DFT results

H-terminated Si0.5Ge0.5(100)-(2×1) (one H per dimer atom) after addition of 0.8 HCl per nm², recoil ejection of GeH2 from the surface, kick along the outward normal to the group GeH2 as a whole, which has 1 Ge-Si and 1 Ge-Ge bonds to the surface and whose Ge lies 1.76 Å below the highest atom, 1.22 nm² cell at 0 K by DFT (r2SCAN) -> length of the Ge-Si bond anchoring it to the surface prior to recoil 2.39 Å, length of its Ge-Ge bond to the surface (before the kick) 2.43 Å, mean Ge-H bond length within the group (before the kick) 1.54 Å, total Bader charge of the group before recoil -0.08 e